We ran r2SCAN on a regular Hf atom (as a self-trapping site) near the interface of HfO2/nitrided SiO2 on Si(001) (0.5 Å into the amorphous SiO2 from interface 3, the second interface of SiO2 with HfO2, at a site bonded to 2 N + 3 O) (remark: one site in one model; shallow levels aren't counted) and found that its stable charge q for EV ≤ EF ≤ EC of Si is 0.00 e.

We ran r²SCAN on PBEsol geometries on Ta₇₂N₁₈O₁₀ (amorphous) (formed by rapid cooling of the melt) (remark: a learned potential made the glass) and found that its density of states at the Fermi energy N(EF) is 0.50 states/(eV atom).

We ran HSE06 on r²SCAN geometries on an O atom (bonded to 3 Ga at 1.81 to 1.95 Å) in amorphous In-Ga oxide (In:Ga = 1:5) (defect-free, quenched sample 4) (remark: such values missed their lab check; a learned potential made the glass) and found that its ¹⁷O C_Q is 4.84 MHz.

When bond scission in AlH(CH₃)₂* to give AlH(CH₃)* and CH₃* on Al-terminated Al₃Ta(110) with a pre-existing Ta adlayer of 17.9 atoms per nm² (slab area 1.4 × 10⁻¹⁴ cm² per cell) is calculated with RPBE//rev-vdW-DF2 (remark: it may split as it lands; the barrier may be too high, as the path starts above the reactants' lowest state; further bonds break past the saddle), the ETS − EIS, with the adsorbed reactant as initial state is 0.22 eV.

We ran harmonic transition-state theory on optB88-vdW//rev-vdW-DF2 on the reaction SiH4* → SiH3* + H* on Si-terminated Mo3Si(110) precovered with 3.0 CO per nm² (1.35 nm² cell) (remark: the same calculation in rev-vdW-DF2 missed its lab check on clean surfaces' barriers) and found that its lg(k_fwd/s⁻¹) at 200 °C is 11.1, its lg(k_fwd/s⁻¹) at 300 °C is 11.5, its lg(k_fwd/s⁻¹) at 400 °C is 11.9, its common logarithm of the rate constant of the back reaction in s⁻¹ per site, at 300 °C and unit coverages is 13.1 and its log10 of the probability of reaction per impinging gas molecule at 300 °C, provided the layer does not block it is 0.0.

When the fourth transition state in the aqueous cleavage of the Ge-N bond of GeF3-NHGe(OH)3 (a cluster model of the oxidised surface of a nitride of Ge) by water (3 further explicit waters, in pure water, associative path; at this point: Ge-O forms) is calculated with B3LYP-D4/C-PCM, the distance between the central Ge and the leaving N is 2.022 Å, the imaginary frequency magnitude is 64 cm^-1, the forming Ge–O bond distance is 3.235 Å and the angle θ between the incipient bond and the bond to the leaving group (LG) is 93 degrees.

We ran PBEsol on the (C_Ge–Sb_Ge) defect complex in Ge (trigonal C_3v center with net charge +1, cell parameters taken from experiment) and found that its C–Ge separation averaged over 3 neighbours of the defect's carbon atom (64-site supercell, single-k-point sampling) is 2.089 Å.

We ran LAK on r²SCAN geometries on a Ga atom (bonded to 5 O; 3.71 Å from the defect) at an O vacancy holding one H (charge +1; as H on metal; the missing O was bonded to 2 In and 2 Ga; nearest metals Ga at 2.0 Å, In at 2.0 Å, In at 2.2 Å, Ga at 2.5 Å and Ga at 3.7 Å) in amorphous In-Ga oxide (In:Ga = 2:1) (remark: such values missed their lab check; a learned potential made the glass) and found that its gallium-71 quadrupolar coupling C_Q is 11.7 MHz.

We ran HSE06 on r²SCAN geometries on an O atom (bonded to 2 In and 1 Zn at 1.90 to 2.09 Å) in a-InZnO (In:Zn = 1:1) (quenched structure 6, no defects) (remark: such values missed their lab check; a learned potential made the glass) and found that its ¹⁷O C_Q is 5.26 MHz.

We ran r²SCAN on HSE06 geometries on N on B's site in BN (F-43m) (charge +1, spin 1/2, about C3v symmetry, nucleus: N with 4 B at 1.55 to 1.57 Å, 2.4 Å from the atom with the most spin, mean of 3 alike) and found that its quadrupolar coupling constant CQ for nitrogen-14 is -0.17 MHz and its integrated spin magnetization in the atom's Voronoi volume is 0.023 electrons.

When the recoil ejection of C from the surface of diamond(111), with one H on each top C atom (kick along the outward normal to the C atom, which has 4 C-C bonds to the surface and lies 1.59 Å below the highest atom, 0.88 nm² cell at 0 K, one trajectory after a recoil of 25.55 eV) is calculated with r²SCAN molecular dynamics, the ΔE_pot at 39.54 fs is 20.42 eV, the ΔE_pot at 51.78 fs is 19.09 eV and the ΔE_pot at 63.2 fs is 18.16 eV.

We ran TASK on r²SCAN geometries on GaN (space group P63mc) doped with 2.7×10²¹ cm⁻³ Pb (6.25% of the Ga sublattice) (regularly spaced neutral dopants, constrained to the pristine r2SCAN cell, no SO coupling) (remark: not checked against measurements; its carriers are neither clearly free nor bound) and found that its doping-induced energy shift of the lowest VBM sublevel, minority spin is -0.413 eV, its spectral weight of the lowest VBM-derived level (minority spin) is 7 %, its energy of the second-lowest minority-spin VBM-derived level relative to the undoped VBM is 0.072 eV and its spectral weight of the second-lowest VBM-derived level (minority spin) is 86 %.